Computed values

in-plane migration of the substitutional Ru plus Al-site vacancy pair along the Σ3 (111)[1-10] symmetric tilt boundary of IrAl with the CsCl structure by RPBE (remark: not checked against measurements; not relaxed in its magnetic state) => energy change on moving the defect from bulk IrAl to the boundary (negative if energetically favourable) 0.27 eV